First-principles data

MgSiO3 in the amorphous state, reaction Mg-O + H2 → Mg-H + H-O of one molecule with one Mg-O bond, at one 1.91 Å bond picked for a low transition state, with the attacked Mg bonded to 5 O, and the leaving O to 1 Si and 2 Mg at angles of 88° and 170° to the bond, in the product by r2SCAN+rVV10 (remark: a learned potential made the glass; other bonds change too; the attacked bond doesn't fully break) -> leaving-group distance d(Mg–O_lg) at the attacked Mg 2.19 Å, r(Mg_attacked–H_mol) for the molecule's attacking atom 1.88 Å, H(attacking)–H(transferred) distance 2.48 Å, leaving O–transferred H separation 0.98 Å
H/Si(111) (1 ML, one H on each top Si), C atom (in C3H7O; bonded to 3 H and C; one of 2 alike) of reacted acetone (turned into C3H7O (with H from the slab, on Si)), coverage 0.87 per nm² by HSE06 ΔSCF on r2SCAN+rVV10 geometries (remark: not checked against measurements; other products may be lower) -> C 1s core-level shift (CLS) relative to C bonded to 3 H and C in gas-phase acetone -1.70 eV
Be-substituted SiGe (F-43m, Ge-site dopant fraction 6.25%, dopant concentration 1.5×10²¹ cm⁻³), ordered alloy, periodic array of neutral dopants, at the undoped r2SCAN lattice, no spin-orbit coupling by r²SCAN (remark: not checked against measurements) -> change in VBM energy due to doping, with the host atom cores as reference 0.283 eV, unfolded weight at the valence band edge Ev 95 %, beryllium character of the valence band edge 5.0 %, shift of the conduction band minimum on doping, referenced to the host atomic cores 0.161 eV, CBM spectral weight 97 %, percentage contribution of beryllium to the conduction band minimum (CBM) 0.6 %
the reaction HI* → H* + I* on Ir(111) precovered with 1.9 (Cp) per nm², 1.61 nm² cell by harmonic transition-state theory on r2SCAN+rVV10//rev-vdW-DF2 (remark: the same calculation in rev-vdW-DF2 missed its lab check on clean surfaces' barriers; the layer has a lower arrangement that the search missed; counts from the reactant's rearranged layer; the top may be too high, as its layer is in a higher form than the reactant's; the saddle is mainly another motion than the bond's breaking) -> log10 of the reverse rate constant in s⁻¹ at 300 °C, per site at unit coverages -6.6
Cu(111) (clean surface), Zn atom (bonded to 2 C, and to 2 Cu of the surface) of intact adsorbed ZnEt2, coverage 0.67 per nm² by r2SCAN+rVV10 (remark: at best metastable, as a reacted form is lower) -> zinc–carbon bond length 1.99 Å, shortest Zn–Cu bond length to the surface 2.46 Å, longest Zn–Cu(surf) bond length 2.47 Å, height z (z = 0 at the top heavy atom of the adsorbate-free surface) 2.1 Å
SiH3CH3* → SiH2CH3* + H* on Si-terminated C54-TiSi2(111) with 5.9 I/nm² preadsorbed, 1.36 nm² cell by RPBE//rev-vdW-DF2 (remark: the layer has a lower arrangement that the search missed; the layer rearranges into a higher form than its reference, and a lower one may exist; it binds differently on the clean surface; the clean surface's value is doubtful) -> transition-state energy relative to that on the clean surface, both referenced to the gas phase 1.22 eV
SiH3SiHSiH3 adsorbed on Si-terminated MnP-type RhSi(011) (axes b < a < c) precovered with 4.4 CH2CHCH2 per nm², 1.58 nm² cell by rev-vdW-DF2 (remark: this method missed its lab check on clean surfaces; the layer rearranges into a higher form than its reference, and a lower one may exist; a pose with a barely broken bond is lower; an adsorbed state may be short-lived; an adsorbate has partly split) -> change in adsorption energy relative to the clean surface (positive = weaker binding) 1.54 eV
one excess Mg atom in amorphous carbon hydrogenated to 36 at.% H, Fermi level at mid-gap by DD-PBE0 on r2SCAN geometries (remark: not checked against measurements; the glass is a bond-switching model; no lower charge was tried) -> q of the most stable charge state 0.00 e